First-principles data

Within GGA-PBEsol, B1 Hf1 In1 Ti2 in P4/mmm, tetragonal is found to have an elastic constant C33 of 321.6 GPa, an elastic constant C44 of 73.50 GPa, a Poisson's ratio (Hill average) of 0.210, a longitudinal speed of sound in a polycrystal of 5.755 km/s, a transverse speed of sound in a polycrystal of 3.485 km/s and an elastic Debye temperature of 447.5 K.
VRuIr6 in P4/mmm was studied in GGA-PBEsol, where its elastic constant C33 equals 603.9 GPa, its elastic constant C44 equals 281.3 GPa, its Poisson's ratio (Hill average) equals 0.233, its longitudinal speed of sound in a polycrystal equals 5.888 km/s, its transverse speed of sound in a polycrystal equals 3.475 km/s and its elastic Debye temperature equals 478.4 K.